Simulation summary

Formula & Space group & Functional & Result & measured \\
\hline
Ru$_{2}$Y & Fd$\bar{3}$m & DFT (PBE) & volumetric mass density 9.00 g/cm^3; cohesive energy 6.17 eV atom⁻¹; DOS at the Fermi level 1.24 per eV per atom & - \\
GaCoPu & C2/m & DFT (r2SCAN) & volumetric mass density 11.42 g/cm^3; formation energy with respect to competing phases -8 meV/atom; cohesive energy 3.95 eV atom⁻¹; DOS at the Fermi level 1.06 per eV per atom & - \\
Zr2Rh & I4/mcm & DFT (PBE) & volumetric mass density 7.91 g/cm^3; formation energy with respect to competing phases -8 meV/atom; cohesive energy 6.60 eV atom⁻¹; DOS at the Fermi level 1.53 per eV per atom & - \\
PrRh2B2 & Fddd & DFT (r2SCAN) & volumetric mass density 8.21 g/cm^3; formation energy with respect to competing phases -17 meV/atom; DOS at the Fermi level 0.39 per eV per atom & - \\
Al$_{5}$Ba$_{4}$ & P6$_{3}$/mmc & DFT (PBEsol) & volumetric mass density 4.14 g/cm^3; DOS at the Fermi level 0.75 per eV per atom & density = 3.88 g/cm³ (single crystal, measured density) \\
Al$_{8}$Os$_{4}$Sc & I4/mmm & DFT (r2SCAN) & volumetric mass density 8.92 g/cm^3; formation energy with respect to competing phases 57 meV/atom; cohesive energy 5.60 eV atom⁻¹; DOS at the Fermi level 0.17 per eV per atom & - \\
ErNiBi2 & P4/nmm & DFT (r2SCAN) & volumetric mass density 11.35 g/cm^3; formation energy with respect to competing phases 105 meV/atom; DOS at the Fermi level 0.55 per eV per atom & - \\
Pb$_{2}$CuPtLa & P4/nmm & DFT (r2SCAN) & volumetric mass density 11.37 g/cm^3; formation energy with respect to competing phases 105 meV/atom; cohesive energy 4.33 eV atom⁻¹; DOS at the Fermi level 0.36 per eV per atom & - \\